Simulation summary

trigonal Si2CGe [P3m1], boron at the carbon position, on 1 of 9 sublattice sites by GGA-PBEsol (remark: doubtful: it includes the strain energy of another functional's geometry) -> substitution energy -1.62 eV
chalcopyrite CuInTe2, neutral missing indium atom, 32 atoms/cell by DFT-LDA -> average outward breathing displacement of the defect's nearest neighbours -0.271 Å, largest displacement of a host atom 0.284 Å
In2ICl, 2D sheet by HSE06 hybrid DFT (remark: doubtful: it includes the strain energy of another functional's geometry) -> mixing energy relative to isostructural InI and InCl sheets 31.63 meV atom⁻¹
NiPt, slab model of the (110) surface, slab thickness ca. 8 Å, Miller indices {100} in the underlying cubic lattice, Cu substitution at the outermost Pt positions by DFT-LDA -> net magnetic moment μ 0.38 μB/atom
trigonal Hf2TiS3Se3 [P3m1] by PBE+D3(BJ) -> formation energy from the elements -1.41 eV/atom
trigonal In2SeS [P-3m1], 2D sheet, layer count 1 by HSEsol -> computed Eg 2.56 eV
TiBr3 [R-3] by PBE+D3(BJ) -> average DOS within approximately ±0.2 eV of the Fermi level 0.717 states/eV per atom, spin polarisation near the Fermi level 99.99 %, maximum spin magnetic moment on a single atom 0.852 Bohr magnetons
orthorhombic NiCuZn2 [Pmmm], neutral antisite copper on the nickel sublattice, 32-atom host supercell, chemical potentials taken from the elemental phases by SevenNet-l3i5 (machine-learned potential) -> energy of formation 0.31 eV
orthorhombic K4Ag2NbVS8 [F222] by SevenNet-l3i5 (machine-learned potential) -> highest Γ-point phonon frequency of the simulation cell 452.1 cm-1, E_mix (ref. K2AgVS4 and K2AgNbS4, both Fddd) -0.040 meV atom⁻¹
Y3Sc5N8 [Pmm2], neutral Sc-on-Y antisite (site 1 of 2), 32-atom cell by GGA-PBEsol -> average outward breathing displacement of the defect's nearest neighbours -0.065 Å, largest displacement of a host atom 0.070 Å
tetragonal Al5P2As3 [I-4m2] by PET-OMat-S (machine-learned potential) -> minimum optical phonon frequency ω_min at the Γ point (imaginary modes negative) 75.63 cm-1
(110)-oriented B2 HfCo surface [Pm-3m], thickness t = 11.2 Å by GGA-PBE (remark: doubtful) -> average DOS within approximately ±0.2 eV of the Fermi level 0.813 states/eV per atom, maximum spin magnetic moment on a single atom 0.001 Bohr magnetons, spin polarisation near the Fermi level 18.99 %
Cs2NaInF6 [Fm-3m], Ca substituting for Na, 1 in 4 by r2SCAN+rVV10 (remark: doubtful: it includes the strain energy of another functional's geometry) -> substitution energy -0.45 eV
rock-salt PbTe [Fm-3m], (001) surface, 9.7 Å film by DFT-LDA -> computed lowest direct band-gap energy E_dir 0.715 eV [measured: bulk PbTe (rocksalt, Fm-3m): smallest direct gap 0.32 eV (300 K, direct)]
tetragonal TiNbO4 [P-421m] by DFT-LDA -> cell parameter a 4.671 Å, lattice parameter c 5.907 Å, density ρ 5.276 g/cc, nearest-neighbor distance averaged over all atoms 1.967 Å, minimum distance between any two atoms 1.955 Å
WSiC2 [P63mc] by SevenNet-l3i5 (machine-learned potential) -> B0 291 GPa
trigonal CsKGeF6 [P3m1] by r2SCAN+D3(BJ) (remark: doubtful: it includes the strain energy of another functional's geometry) -> formation energy from the elements -3.01 eV/atom
tetragonal Ta2HfC3 [I4/mmm] by GGA-PBE -> density ρ 13.71 g/cc, nearest-neighbor distance averaged over all atoms 2.241 Å, mean Hf–neighbor distance (6 nearest neighbors) 2.277 Å
laurionite-type HPbOBr, neutral missing lead atom, 32 atoms/cell by HSE06@PBE -> computed max. energy gap near EF 3.111 eV, computed electronic gap between occupied and empty levels 1.088 eV
(11-20)-oriented rhombohedral AlBAs2 surface [R3m], thickness t = 9.3 Å by r2SCAN meta-GGA -> electron affinity χ 4.48 eV
AlSe, 2D sheet by PBE+D3 -> IP 5.73 eV
(100)-oriented monoclinic ZrTa2C3 surface [P21/m], thickness t = 5.5 Å by GGA-PBEsol -> nearest-neighbor distance averaged over all atoms 2.097 Å, slab thickness between the outermost nuclei 4.273 Å, minimum distance between any two atoms 2.050 Å
monoclinic ScInGaAlO6 [Cm] by DFT-LDA -> formation energy from the elements -2.73 eV/atom
HgZnS2 [P3m1] by PET-MAD-S 1.6 (machine-learned potential) -> minimum optical phonon frequency ω_min at the Γ point (imaginary modes negative) 37.54 cm-1
orthorhombic NaAlTe2 [Amm2], iodine at the tellurium position (4-fold site), on 1 of 18 sublattice sites by PBE+D3(BJ) -> cell parameter a 3.892 Å, lattice parameter b 3.908 Å, lattice parameter c 14.66 Å, mean dopant–neighbour distance over the 4 closest atoms 3.044 Å, relative change in volume per atom 0.974 %
orthorhombic AgCoAlO3 [Imm2] by r2SCAN meta-GGA (remark: not the ground state; doubtful: it includes the strain energy of another functional's geometry) -> formation energy from the elements -1.64 eV/atom
tetragonal TiSb2 [I4/mcm], neutral hydrogen interstitial, supercell size: 24 atoms, chemical potential limit: Sb-rich by r2SCAN meta-GGA -> energy of formation 0.98 eV
triclinic Sb4Se3Te3 [P-1], bismuth at the selenium position (6-fold site), on 1 of 9 sublattice sites by r2SCAN+rVV10 -> computed electronic gap between occupied and empty levels 0.000 eV
InTe [I4/mcm], P substituting for Te, under +1% of biaxial strain in the (001) plane, 1 in 16 by r2SCAN meta-GGA (remark: doubtful) -> substitution energy 1.14 eV
(0001)-oriented hexagonal MnZn3 surface [P63/mmc], thickness t = 6.5 Å by GGA-PBE -> maximum spin magnetic moment on a single atom 3.735 Bohr magnetons
orthorhombic RuV2WO10 [Pmn21] by GGA-PBE -> formation energy from the elements -1.84 eV/atom
TiGeO4 [C2/c], Nb substituting for Ti, 1 in 4 by vdW-DF-cx -> M_tot per cell 1 Bohr magnetons, maximum spin magnetic moment on a single atom 0.294 Bohr magnetons